Simulation summary

W2ReO9 (Cmmm, #65) by r²SCAN → lattice constant a 7.407 Å, lattice constant b 12.76 Å, lattice constant c 3.792 Å
CoCu3Al5 (C2), Pb substituting for Al (next to 4 Cu), 1 in 20 by r²SCAN (remark: doubtful) → net spin moment of the cell 6.506 μB